Computed values

r2SCAN meta-GGA run on NaCaP [P6̄2m] finished: E_f = -0.97 eV atom⁻¹
r2SCAN meta-GGA run on NaZrAu₂Sn₂ [I4̄2d] finished: E_f = -0.46 eV atom⁻¹